DFT results

r²SCAN+U run on LiMnFeO4 [Cc] finished: max. atomic moment = 3.93 μB, Js = 0.34 T, lowest energy among non-FM spin configurations, referenced to FM = -36 meV per magnetic atom
GGA-PBE run on Ni9Ga [P4/m] finished: max. atomic moment = 0.56 μB, Js = 0.43 T, magnitude of the spin polarisation P at the Fermi energy = 72 %, lowest energy among non-FM spin configurations, referenced to FM = 21 meV per magnetic atom
HSE06 hybrid DFT run on Cs2Cd3SnAs4 [Ibam] finished: calculated bandgap = 0.98 eV
PBEsol against the same mixture run on orthorhombic TaReGe [Ima2, orthorhombic], compare: mixture finished: formation energy with respect to competing phases (PBEsol) = 46 meV per atom
PBEsol, quasi-harmonic to first order run on Na2TaNbO6 [R3] finished: mean linear thermal expansivity at 300 K calculated with the PBEsol functional = 15.3 ppm/°C, Grüneisen γ (PBEsol, 300 K) = 1.28, (∂P/∂T)_V at 300 K from PBEsol = 3.19 MPa/K, αa at 300 K (PBEsol) = 7.8 ppm/°C, CTE along b at 300 K (PBEsol) = 7.8 ppm/°C, c-axis coefficient of thermal expansion αc at 300 K calculated with PBEsol = 30.3 ppm/°C
r2SCAN meta-GGA run on CaMnN2 [R-3m] finished: volume = 10.8 A^3/atom
r2SCAN meta-GGA run on rhombohedral La2Pd3Cd14 [R-3m, rhombohedral] finished: mass per unit volume = 8.85 g/cc, energy above the lowest-energy combination of other phases = -10 meV per atom, cohesive energy Ec = 2.22 eV/atom, DOS at the Fermi level = 0.45 per eV per atom
GGA-PBE run on monoclinic KAlS2 [C2/c, monoclinic], spin-unpolarized finished: heat of formation = -1.30 eV/atom
r2SCAN meta-GGA run on cubic Hf4Ir7Si6 [Im-3m, cubic] finished: mass per unit volume = 14.28 g/cc, energy above the lowest-energy combination of other phases = -26 meV per atom, cohesive energy Ec = 7.12 eV/atom, DOS at the Fermi level = 0.20 per eV per atom
r²SCAN+D3 run on tetragonal silane (SiH4) [I-42m, tetragonal] finished: mass per unit volume = 0.84 g/cc, energy above the lowest-energy combination of other phases = 3 meV per atom
r2SCAN meta-GGA run on orthorhombic TaPtSi [Pnma, orthorhombic] finished: volume = 15.1 A^3/atom
G₀W₀@HSE06 run on rock-salt CoO [Fm-3m], start: HSE06 finished: Eg (G0W0/HSE06) = 3.72 eV, minimum spin-conserving direct band gap (HSE06+G0W0) = 4.69 eV, energy separation between spin-up and spin-down conduction band minima from one-shot GW on HSE06 = 0.00 eV, VBM exchange splitting ΔEex (G₀W₀/HSE06) = 0.00 eV